First-principles data

## rutile TiO2 with 1 Bi_Ti and 1 H_i per 16-f.u. cell, most stable configuration found, fully relaxed cell, P1 symmetry
r2SCAN+rVV10 results
remark: not checked against measurements; the rutile cell can't hold a distortion that may lower it
average bond length at the Ti sites: 1.953 Å
shortest Ti bond length: 1.842 Å
effective coordination number of Ti: 5.8
largest Ti displacement magnitude u_max from ideal positions: 0.22 Å
average bond length at the Bi sites: 2.248 Å
shortest Bi bond length: 2.230 Å

## α-PbO2-type TiO2 with 1 Ga and 1 Sb both substituting for Ti per 16 formula units, most stable configuration found, fully relaxed cell, P1 symmetry
r2SCAN+rVV10 results
remark: not checked against measurements; the α-PbO2-type cell's phonons weren't tested
average bond length at the Ti sites: 1.942 Å
effective coordination number of Ti: 5.6
average bond length at the Sb sites: 1.977 Å
effective coordination number of Sb: 6
average bond length at the Ga sites: 1.978 Å
effective coordination number of Ga: 5.8

## Zn/F co-substituted rutile TiO2 (1 Ti-site Zn and 2 O-site F per 16 f.u.), minimum-energy configuration among those examined, no residual stress, sp. gr. C2/m
r2SCAN+rVV10 results
remark: not checked against measurements
average bond length at the Ti sites: 1.949 Å
shortest Ti bond length: 1.829 Å
effective coordination number of Ti: 5.9
largest Ti displacement magnitude u_max from ideal positions: 0.17 Å
average bond length at the Zn sites: 2.032 Å
shortest Zn bond length: 2.007 Å

## anatase-structured TiO2–HfO2 ordered as a (100) superlattice, 2 and 2 cation planes in turn, stress-free, space group Pmna
r2SCAN+rVV10 results
remark: not checked against measurements; functionals give different space groups
average bond length at the Ti sites: 1.966 Å
shortest Ti bond length: 1.873 Å
effective coordination number of Ti: 5.7
largest Ti displacement magnitude u_max from ideal positions: 0.09 Å
average bond length at the Hf sites: 2.051 Å
shortest Hf bond length: 2.016 Å

## rutile TiO2 with 1 Ti replaced by In and 1 by Ta in a supercell of 16 formula units, lowest-energy arrangement identified, zero stress, space group Cm (No. 8)
r2SCAN+rVV10 results
remark: not checked against measurements; the rutile cell can't hold a distortion that may lower it
average bond length at the Ti sites: 1.956 Å
shortest Ti bond length: 1.846 Å
effective coordination number of Ti: 5.9
largest Ti displacement magnitude u_max from ideal positions: 0.08 Å
average bond length at the In sites: 2.111 Å
shortest In bond length: 2.100 Å